First-principles data

HSE06 predicts that LaZnRhGe2(1 0 0) surface in I-4m2 (8.3 Å thick layer) has an electron work function of 3.59 eV.
HSE06 predicts that AgGa2Al3(0 1 0) surface in C2/m (13.0 Å thick layer) has an electron work function of 4.10 eV.
optB86b-vdW gives Ti2RhSi2(1 0 0) surface in P4/mbm (6.1 Å thick layer) an electron work function of 4.31 eV.
WC gives the (110) surface of La3Ag2Zn in P4/mmm (10.6 Å film) an electron work function of 2.19 eV.